r²SCAN predicts that a Hf substitutional on Y next to a Zr substitutional on Y in cubic Y2O3 (net charge 0, at the Y lattice position having 6 O atoms 2.25 to 2.33 Å away) (remark: such values missed their lab check, which had only other elements) has an initial-state Y 3d core-level shift ΔEB with respect to the perfect crystal for the atom at 2.9 Å from the defect centre of 0.21 eV, an initial-state Y 3d core-level shift ΔEB with respect to the perfect crystal for the atom at 4.9 Å from the defect centre of 0.15 eV and an initial-state Y 3d core-level shift ΔEB with respect to the perfect crystal for the atom at 5.0 Å from the defect centre of 0.07 eV.